Calculated properties

## interstitial H in amorphous In-Sn-Zn oxide (In:Sn:Zn = 4:1:1), charge -1, as a hydroxyl whose O is bonded to In at 2.19 Å, In at 2.28 Å, In at 2.49 Å, with the next O 2.08 Å from H
DFT-r2SCAN results
remark: a learned potential made the glass; this method's wavenumbers just missed their lab check
harmonic O-H stretch wavenumber: 3499 cm-1
O-H bond length: 0.978 Å
Bader charge of H: 0.60 e

## H interstitial in amorphous In-Ga-Sn-Zn-O with atomic ratio In:Ga:Sn:Zn = 2:1:1:2, charge -1, as a hydroxyl whose O is bonded to Sn at 2.05 Å, In at 2.22 Å, In at 2.58 Å, with the next O 1.46 Å from H
DFT-r2SCAN results
remark: a learned potential made the glass; this method's wavenumbers just missed their lab check
harmonic O-H stretch wavenumber: 2462 cm-1
O-H bond length: 1.030 Å
Bader charge of H: 0.61 e